Relaxed structures from a DFT study of Si on Ga's site at the P core of the perfect 60° dislocation in GaP (F-43m)

They can include metastable forms and reference structures, such as a clean host or a free molecule. Learned potentials proposed many of the starting structures, and made any amorphous part.

The defect in the dipole's cell (Ga287P288Si, net moment 1 μB), relaxed in r2SCAN:
576
Lattice="18.2202 -18.9769 -0.8794 21.7806 18.9769 0.4988 0 0 15.4207" pbc="T T T"
P 23.844 -0.411 -0.221
P 22.119 -3.564 0.002
Ga 17.62 -2.765 -0.013
Ga 24.337 -2.752 0.006
P 20.065 -6.721 0.146
Ga 22.285 -5.931 0.126
P 15.468 -3.605 0.071
P 19.849 -16.203 0.189
Ga 15.495 -15.419 0.243
Ga 22.133 -15.405 0.19
P 22.296 -13.036 0.217
Ga 24.57 -12.278 0.234
Ga 17.86 -12.248 0.245
P 17.903 -9.887 0.247
P 24.622 -9.881 0.213
Ga 20.119 -9.087 0.204
P 26.881 -6.647 0.189
Ga 15.639 -5.954 0.204
P 29.173 -3.289 0.167
P 10.64 -0.685 0.246
P 15.646 -13.058 0.303
Ga 26.877 -9.069 0.252
Ga 29.137 -5.747 0.252
Ga 13.524 -9.127 0.361
P 13.472 -6.796 0.364
Ga 11.205 -2.939 0.369
P 11.326 -9.899 0.486
Ga 31.638 -2.627 0.454
Ga 9.099 -6.158 0.573
P 38.904 -0.415 0.626
Ga 34.575 0.416 0.641
P 6.88 -6.79 0.701
P 9.081 -3.84 0.664
P 32.278 -0.314 0.664
P 35.058 2.756 0.801
Ga 4.998 -2.727 0.858
Ga 33.111 6.761 0.926
P 5.516 -0.414 1.034
Ga 1.174 0.43 1.007
Ga 30.892 3.8 0.969
P 30.888 6.101 1.029
Ga 7.858 0.281 1.05
P 8.487 2.61 1.091
Ga 28.664 9.866 1.129
P 28.73 3.023 1.167
Ga 10.916 3.319 1.233
P 10.879 5.772 1.212
Ga 26.49 6.815 1.22
P 13.133 9.084 1.233
P 26.455 9.141 1.229
P 24.334 5.948 1.317
Ga 13.127 6.66 1.284
P 19.877 9.08 1.332
Ga 15.391 9.877 1.302
Ga 22.093 9.886 1.31
P 15.456 12.268 1.304
P 22.153 12.251 1.335
Ga 17.727 13.037 1.348
Ga 24.366 13.073 1.301
P 15.621 2.728 1.414
Ga 17.84 3.543 1.443
Ga 24.469 3.592 1.377
P 17.695 5.914 1.362
Ga 19.914 6.712 1.361
P 17.928 15.405 1.403
P 24.558 15.431 1.363
Ga 20.212 16.218 1.415
P 13.848 -0.51 1.495
P 22.314 2.753 1.461
Ga 16.006 0.371 1.59
P 20.521 -0.422 1.681
P 27.158 -0.339 1.701
Ga 22.692 0.404 1.668
P 18.755 -3.571 1.936
Ga 20.945 -2.769 1.901
Ga 29.087 0.848 1.886
P 25.574 -3.51 1.977
Ga 14.336 -2.809 1.972
Ga 27.832 -2.643 2.021
Ga 18.78 -15.401 2.126
Ga 21.188 -12.242 2.146
P 21.241 -9.872 2.134
Ga 23.483 -9.088 2.131
P 16.743 -6.741 2.133
P 23.448 -6.707 2.069
Ga 18.935 -5.931 2.065
Ga 25.685 -5.891 2.093
P 16.538 -16.228 2.158
P 18.948 -13.038 2.166
Ga 14.589 -12.245 2.245
P 27.998 -9.916 2.198
Ga 16.805 -9.094 2.179
P 30.269 -6.613 2.209
P 14.61 -9.902 2.275
Ga 12.374 -6.038 2.305
Ga 32.561 -5.883 2.345
P 12.24 -3.718 2.29
Ga 10.219 -9.155 2.43
P 32.725 -3.499 2.39
P 10.196 -6.84 2.486
Ga 35.072 -2.75 2.455
P 35.595 -0.417 2.56
Ga 37.87 0.405 2.561
Ga 31.357 0.668 2.632
Ga 5.839 -5.973 2.654
Ga 8.127 -2.953 2.687
Ga 34.085 3.633 2.75
P 5.93 -3.633 2.75
P 34.167 5.967 2.833
P 2.214 -0.391 2.927
P 31.887 2.949 2.864
P 8.766 -0.702 2.997
Ga 4.495 0.423 2.968
P 5.007 2.756 2.993
Ga 7.361 3.465 3.023
P 7.467 5.865 3.044
Ga 29.794 6.83 2.981
P 29.77 9.143 3.035
Ga 27.652 3.774 3.11
P 27.594 6.088 3.134
Ga 9.75 6.629 3.119
Ga 12.01 9.93 3.14
P 12.173 2.614 3.201
P 14.304 5.889 3.234
Ga 23.229 6.734 3.248
P 16.522 9.08 3.239
P 23.183 9.092 3.232
Ga 25.374 9.915 3.172
P 25.41 12.258 3.214
Ga 12.627 0.249 3.325
P 25.574 2.801 3.311
Ga 14.412 3.5 3.302
P 21.036 5.921 3.294
Ga 16.545 6.698 3.276
Ga 18.762 9.869 3.259
P 18.831 12.24 3.272
Ga 21.07 13.045 3.271
P 21.278 15.409 3.328
Ga 23.524 16.247 3.313
P 19 2.749 3.395
Ga 21.19 3.559 3.374
P 17.184 -0.425 3.565
P 23.843 -0.411 3.634
Ga 19.363 0.394 3.568
Ga 25.986 0.468 3.583
Ga 17.611 -2.766 3.838
P 15.456 -3.604 3.921
P 22.118 -3.564 3.858
Ga 24.336 -2.752 3.861
P 19.853 -16.205 4.044
Ga 22.138 -15.407 4.045
P 20.064 -6.721 4.001
P 26.882 -6.647 4.044
Ga 22.284 -5.932 3.981
P 29.174 -3.288 4.022
Ga 15.495 -15.418 4.099
P 22.297 -13.036 4.072
Ga 24.572 -12.28 4.087
Ga 17.859 -12.248 4.101
P 17.902 -9.886 4.103
P 24.623 -9.883 4.067
Ga 20.119 -9.087 4.059
Ga 26.878 -9.069 4.107
Ga 15.631 -5.952 4.058
Ga 29.137 -5.747 4.107
P 10.665 -0.657 4.118
P 15.645 -13.057 4.16
Ga 13.52 -9.122 4.216
P 13.465 -6.792 4.219
Ga 11.185 -2.924 4.246
P 11.321 -9.89 4.337
Ga 31.639 -2.627 4.31
Ga 9.101 -6.134 4.449
P 38.907 -0.417 4.48
P 32.278 -0.313 4.52
Ga 34.576 0.417 4.497
P 6.882 -6.786 4.553
P 9.097 -3.844 4.559
Ga 4.982 -2.741 4.706
P 35.058 2.758 4.657
Ga 30.891 3.801 4.824
Ga 33.108 6.768 4.779
P 5.524 -0.425 4.89
Ga 7.868 0.306 4.902
Ga 1.178 0.427 4.861
P 30.887 6.103 4.884
P 8.489 2.632 4.96
P 28.73 3.024 5.023
Ga 28.662 9.874 4.985
Ga 10.914 3.326 5.089
P 10.881 5.778 5.068
Ga 13.128 6.664 5.139
Ga 26.49 6.815 5.076
P 13.135 9.087 5.088
P 26.454 9.14 5.084
Ga 24.469 3.591 5.232
P 17.695 5.915 5.218
P 24.333 5.947 5.172
Ga 19.913 6.712 5.216
P 19.875 9.079 5.188
Ga 15.392 9.879 5.158
Ga 22.09 9.884 5.166
P 22.148 12.248 5.191
P 15.457 12.269 5.159
Ga 17.728 13.037 5.202
Ga 24.36 13.071 5.157
P 24.539 15.428 5.23
P 15.623 2.731 5.269
P 22.313 2.752 5.316
Ga 17.84 3.544 5.299
P 17.932 15.404 5.256
Ga 20.216 16.217 5.267
P 13.861 -0.507 5.356
Ga 16.013 0.374 5.45
P 20.519 -0.422 5.535
Ga 22.691 0.403 5.522
P 27.158 -0.339 5.556
Ga 29.088 0.849 5.74
P 18.748 -3.571 5.789
P 25.574 -3.51 5.832
Ga 14.344 -2.807 5.835
Ga 20.94 -2.769 5.755
P 23.448 -6.709 5.923
Ga 18.931 -5.931 5.92
Ga 25.685 -5.892 5.948
Ga 27.832 -2.643 5.876
P 16.539 -16.229 6.012
Ga 18.782 -15.403 5.979
P 18.95 -13.039 6.02
Ga 21.19 -12.243 6
P 21.242 -9.872 5.988
Ga 16.802 -9.093 6.034
Ga 23.484 -9.091 5.986
P 16.739 -6.739 5.987
Ga 14.587 -12.242 6.101
P 14.607 -9.899 6.131
P 27.999 -9.913 6.054
P 30.27 -6.612 6.065
Ga 12.369 -6.03 6.164
Ga 32.562 -5.882 6.201
P 12.252 -3.71 6.151
P 32.728 -3.499 6.245
Ga 10.221 -9.158 6.291
Ga 35.076 -2.751 6.31
P 10.199 -6.85 6.35
P 35.597 -0.417 6.415
Ga 37.872 0.403 6.415
Ga 5.84 -5.969 6.503
Ga 8.143 -2.966 6.54
Ga 31.357 0.669 6.486
P 5.936 -3.631 6.602
Ga 34.083 3.638 6.604
P 31.886 2.95 6.719
P 34.164 5.973 6.687
P 8.765 -0.703 6.849
P 2.214 -0.393 6.783
Ga 4.499 0.419 6.814
P 5.01 2.755 6.849
Ga 29.793 6.831 6.836
Ga 7.36 3.479 6.882
P 7.466 5.874 6.904
P 29.77 9.143 6.889
Ga 27.652 3.774 6.965
P 27.594 6.087 6.989
Ga 9.751 6.632 6.975
Ga 12.011 9.932 6.995
Ga 25.373 9.916 7.026
P 12.173 2.616 7.054
P 14.304 5.89 7.089
P 21.036 5.922 7.149
Ga 16.544 6.698 7.132
Ga 23.229 6.734 7.103
P 16.521 9.08 7.094
P 23.183 9.091 7.087
Ga 18.761 9.869 7.115
P 18.828 12.24 7.129
P 25.41 12.258 7.068
Ga 21.067 13.044 7.128
Ga 12.62 0.249 7.173
P 25.574 2.8 7.166
Ga 14.411 3.501 7.157
Ga 21.191 3.559 7.229
P 21.27 15.408 7.189
Ga 23.512 16.246 7.173
P 19.001 2.749 7.25
P 17.189 -0.425 7.423
Ga 19.366 0.394 7.425
Ga 25.986 0.468 7.437
P 23.842 -0.411 7.489
P 22.118 -3.564 7.711
Ga 17.613 -2.766 7.698
Ga 24.336 -2.752 7.715
Ga 22.284 -5.932 7.835
P 15.46 -3.603 7.784
P 19.852 -16.205 7.899
Ga 22.137 -15.407 7.898
P 22.297 -13.036 7.928
Ga 24.572 -12.28 7.947
P 24.623 -9.883 7.925
Ga 20.119 -9.087 7.913
P 20.064 -6.721 7.854
P 26.882 -6.647 7.9
Ga 15.632 -5.951 7.916
P 29.174 -3.288 7.877
Ga 15.495 -15.419 7.951
P 15.646 -13.058 8.012
Ga 17.86 -12.248 7.954
P 17.902 -9.886 7.955
Ga 26.878 -9.069 7.963
Ga 29.137 -5.747 7.962
P 10.661 -0.653 7.976
Ga 13.519 -9.118 8.074
P 13.463 -6.787 8.077
Ga 11.185 -2.92 8.1
P 11.32 -9.888 8.201
Ga 31.639 -2.627 8.164
Ga 9.102 -6.129 8.304
P 38.906 -0.417 8.336
Ga 34.576 0.417 8.35
P 6.883 -6.785 8.404
P 9.097 -3.84 8.439
P 32.279 -0.314 8.374
Ga 4.983 -2.742 8.549
P 35.058 2.757 8.509
Ga 33.108 6.77 8.639
P 5.522 -0.425 8.743
Ga 7.863 0.309 8.741
Ga 1.176 0.427 8.714
Ga 30.892 3.801 8.679
P 30.887 6.103 8.739
P 8.488 2.633 8.816
Ga 28.663 9.875 8.838
P 28.73 3.025 8.878
Ga 10.913 3.326 8.942
P 10.881 5.778 8.923
Ga 26.49 6.815 8.931
P 13.135 9.087 8.943
P 26.455 9.14 8.939
P 24.334 5.947 9.027
Ga 13.128 6.664 8.994
P 19.875 9.079 9.043
Ga 15.392 9.879 9.013
Ga 22.09 9.884 9.021
P 22.148 12.248 9.047
P 15.457 12.269 9.015
Ga 24.36 13.071 9.009
P 15.622 2.73 9.124
Ga 24.469 3.592 9.088
P 17.694 5.915 9.073
Ga 19.913 6.712 9.072
Ga 17.728 13.037 9.059
P 17.932 15.404 9.115
P 24.541 15.428 9.087
Ga 20.217 16.217 9.129
P 13.861 -0.509 9.207
P 22.314 2.752 9.171
Ga 17.84 3.544 9.154
Ga 16.014 0.373 9.305
P 20.522 -0.422 9.391
P 27.158 -0.339 9.41
Ga 22.693 0.404 9.378
P 18.756 -3.572 9.644
Ga 20.946 -2.769 9.61
Ga 29.088 0.849 9.592
P 25.574 -3.509 9.686
Ga 14.339 -2.806 9.696
Ga 27.832 -2.643 9.731
Ga 18.78 -15.402 9.833
P 21.241 -9.872 9.843
Ga 23.483 -9.088 9.841
P 16.744 -6.742 9.84
P 23.447 -6.707 9.778
Ga 18.935 -5.932 9.774
Ga 25.685 -5.891 9.804
P 16.538 -16.228 9.866
P 18.949 -13.038 9.874
Ga 21.189 -12.242 9.855
P 27.998 -9.916 9.91
Ga 16.806 -9.095 9.888
P 30.269 -6.613 9.92
Ga 14.59 -12.245 9.954
P 14.611 -9.903 9.983
Ga 12.37 -6.026 10.023
P 12.239 -3.704 10.019
Ga 32.561 -5.883 10.056
P 32.725 -3.499 10.1
Ga 10.219 -9.149 10.153
P 10.194 -6.833 10.216
Ga 35.072 -2.75 10.165
Ga 5.84 -5.972 10.35
P 35.595 -0.417 10.27
Ga 37.87 0.405 10.27
Ga 31.357 0.668 10.341
Ga 8.134 -2.946 10.399
P 5.936 -3.632 10.452
Ga 34.085 3.632 10.458
P 34.168 5.966 10.54
P 2.21 -0.391 10.639
P 31.887 2.949 10.573
P 8.77 -0.693 10.694
Ga 4.489 0.423 10.659
P 5.006 2.755 10.704
Ga 7.359 3.467 10.742
Ga 29.795 6.831 10.691
P 29.771 9.144 10.743
Ga 27.652 3.775 10.821
P 7.466 5.865 10.763
P 27.595 6.089 10.845
Ga 9.75 6.628 10.831
P 12.173 2.616 10.909
P 14.304 5.889 10.944
P 16.522 9.08 10.95
P 23.184 9.092 10.942
Ga 12.01 9.93 10.851
Ga 25.374 9.916 10.879
P 25.411 12.259 10.922
Ga 12.627 0.251 11.023
P 25.574 2.801 11.022
Ga 14.413 3.501 11.012
P 21.037 5.922 11.005
Ga 16.545 6.698 10.987
Ga 23.23 6.734 10.958
Ga 18.762 9.869 10.97
P 18.831 12.24 10.985
Ga 21.07 13.045 10.984
P 21.279 15.409 11.049
Ga 23.526 16.246 11.034
P 19.001 2.749 11.105
Ga 21.191 3.559 11.084
P 17.19 -0.426 11.278
P 23.844 -0.41 11.345
Ga 19.367 0.395 11.28
Ga 25.987 0.469 11.293
Ga 17.622 -2.766 11.55
P 15.471 -3.608 11.632
P 22.12 -3.564 11.567
Ga 24.337 -2.752 11.571
P 20.066 -6.721 11.71
Ga 22.285 -5.931 11.691
P 29.173 -3.288 11.732
P 19.849 -16.203 11.754
Ga 15.495 -15.419 11.807
Ga 22.133 -15.405 11.752
P 22.296 -13.035 11.782
Ga 24.57 -12.277 11.8
Ga 17.86 -12.248 11.809
P 17.903 -9.887 11.811
P 24.622 -9.881 11.779
Ga 20.12 -9.087 11.769
Ga 26.877 -9.069 11.818
P 26.881 -6.647 11.755
Ga 15.639 -5.956 11.769
Ga 29.136 -5.747 11.817
P 10.659 -0.636 11.833
P 15.646 -13.058 11.868
Ga 13.525 -9.127 11.925
P 13.472 -6.796 11.925
P 11.327 -9.9 12.048
Ga 11.19 -2.897 11.975
Ga 31.638 -2.627 12.019
Ga 9.096 -6.137 12.179
P 38.904 -0.416 12.191
P 32.278 -0.314 12.229
Ga 34.575 0.416 12.206
P 6.881 -6.787 12.255
P 9.07 -3.816 12.345
Ga 5.002 -2.734 12.397
P 35.058 2.756 12.365
Ga 30.892 3.799 12.534
Ga 33.111 6.759 12.489
P 5.505 -0.419 12.597
Ga 7.836 0.285 12.583
Ga 1.173 0.431 12.57
P 30.888 6.101 12.594
P 8.483 2.607 12.681
P 28.73 3.023 12.733
Ga 28.666 9.868 12.693
Ga 10.913 3.315 12.8
P 10.879 5.77 12.779
Ga 13.126 6.659 12.85
Ga 26.491 6.816 12.786
P 13.133 9.084 12.799
P 26.456 9.142 12.794
Ga 24.47 3.593 12.943
P 17.695 5.915 12.928
P 24.334 5.948 12.883
Ga 19.914 6.713 12.927
P 19.877 9.081 12.899
Ga 15.391 9.877 12.868
Ga 22.093 9.886 12.876
P 15.456 12.268 12.87
P 22.153 12.251 12.903
Ga 17.727 13.037 12.914
Ga 24.366 13.072 12.864
P 15.623 2.729 12.979
P 22.314 2.753 13.027
Ga 17.841 3.544 13.009
P 17.928 15.405 12.968
P 24.561 15.429 12.954
Ga 20.211 16.218 12.98
P 13.862 -0.514 13.06
P 20.522 -0.421 13.247
Ga 16.015 0.373 13.16
Ga 22.693 0.404 13.234
P 27.158 -0.339 13.266
Ga 29.088 0.848 13.449
P 18.756 -3.571 13.501
P 25.574 -3.51 13.542
Ga 14.362 -2.809 13.541
Ga 20.946 -2.768 13.466
P 23.448 -6.707 13.634
Ga 18.936 -5.931 13.63
Ga 27.832 -2.643 13.587
P 16.538 -16.228 13.722
Ga 18.779 -15.401 13.69
P 18.948 -13.038 13.73
Ga 21.188 -12.242 13.711
P 21.241 -9.872 13.699
Ga 16.807 -9.095 13.744
Ga 23.483 -9.088 13.696
P 16.745 -6.742 13.697
Ga 25.685 -5.891 13.659
Ga 14.59 -12.246 13.81
P 14.611 -9.904 13.839
P 27.998 -9.917 13.764
P 30.269 -6.613 13.775
Ga 12.384 -6.043 13.87
Ga 32.56 -5.883 13.911
P 12.27 -3.721 13.852
Ga 10.227 -9.176 13.998
P 32.725 -3.499 13.955
Ga 35.071 -2.75 14.02
P 10.212 -6.865 14.056
P 35.594 -0.417 14.125
Ga 37.87 0.405 14.126
Ga 5.866 -5.981 14.21
Ga 31.357 0.668 14.196
P 6.006 -3.605 14.312
Si 8.163 -2.992 14.264
Ga 34.085 3.633 14.314
P 31.887 2.949 14.429
P 34.168 5.966 14.397
P 8.733 -0.773 14.539
P 2.207 -0.389 14.494
Ga 4.487 0.426 14.526
Ga 29.795 6.827 14.546
P 5.002 2.757 14.559
Ga 7.353 3.473 14.592
P 7.464 5.868 14.614
P 29.771 9.141 14.599
Ga 27.652 3.773 14.676
P 27.594 6.087 14.7
Ga 9.749 6.628 14.685
Ga 12.009 9.93 14.706
Ga 25.383 9.925 14.736
P 12.171 2.602 14.765
P 14.302 5.884 14.799
Ga 16.543 6.695 14.842
Ga 23.233 6.739 14.813
P 16.521 9.078 14.805
P 23.191 9.099 14.797
Ga 18.761 9.868 14.825
P 18.829 12.24 14.839
P 25.425 12.276 14.778
Ga 21.068 13.045 14.838
Ga 12.614 0.235 14.873
P 25.574 2.801 14.877
Ga 14.411 3.494 14.868
Ga 21.192 3.561 14.939
P 21.039 5.925 14.86
P 21.271 15.409 14.899
Ga 23.512 16.25 14.882
P 19.002 2.751 14.961
P 17.189 -0.425 15.133
Ga 19.367 0.395 15.136
Ga 25.987 0.468 15.148
